ωB97M-V//ωB97X-D3(BJ) run on gas-phase NH2 elimination from Ru(NH2)⁺ leaving bare Ru⁺ (remark: not checked against measurements; an atom's spin-orbit lowering may be too small) finished: dissociation energy (T = 0 K) = 2.40 eV
ωB97M-V//ωB97X-D3(BJ) run on gas-phase dissociation ZrCl2(NMe2)2⁻ → ZrCl2(NMe2)⁻ + NMe2 (remark: not checked against measurements) finished: dissociation energy (T = 0 K) = 3.50 eV
ωB97M-V//ωB97X-D3(BJ) run on gas-phase dissociation MoO2(OiPr)⁺ → MoO(OiPr) + O⁺ (remark: not checked against measurements) finished: dissociation energy (T = 0 K) = 11.49 eV
ωB97M-V//ωB97X-D3(BJ) run on gas-phase dissociation RuH2(PF3)3⁺ (rearranged) → RuH2(PF3)2 + PF3⁺ (remark: not checked against measurements) finished: dissociation energy (T = 0 K) = 5.08 eV